Simulation summary

formula & system & method & remark & harmonic frequency [cm-1] \\
\hline
SiO$_2$(101) (α-cristobalite, 4.9 single silanols/nm²) & band of the O-C stretch of CH3 bonded to O (the 3rd highest in wavenumber of 3 such; one mode per cell) at the reacting site before the step O-Hf(OMe)3* + H2O → O-Hf(OH)(OMe)2* + MeOH (earlier: Hf(OMe)4 monomer binds at O-H and loses OMe as MeOH), computational cell 1.6 nm² in area & GGA-PBEsol & such values missed their lab check in r2SCAN+rVV10 & 1067 \\